Compound; Symmetry; Theory; Result
orthorhombic Sn2ZnNi8; Immm, No. 71; DFT (r2SCAN); "magnetisation 0.17 T; spin polarisation at Fermi level -57 %"
tetragonal CuSb2Xe4F20; I-4, No. 82; r2SCAN+U+rVV10; magnetisation 0.025 T
tetragonal CuAg2TlF8; I-4, No. 82; DFT (r2SCAN); magnetisation 0.15 T
trigonal OsCuCsBr6; P312, No. 149; r2SCAN+rVV10; magnetisation 0.077 T
V6F13; P-1; r2SCAN+U; magnetisation 0.22 T
rhombohedral GaCo8Zr3; R3m, No. 160; DFT (r2SCAN); "magnetisation 0.67 T; spin polarisation at Fermi level -52 %"
tetragonal NiRb3O2; P4_12_12, No. 92; DFT (r2SCAN); magnetisation 0.081 T
trigonal V2NiBiO8; P-3m1, No. 164; r2SCAN+U; magnetisation 0.21 T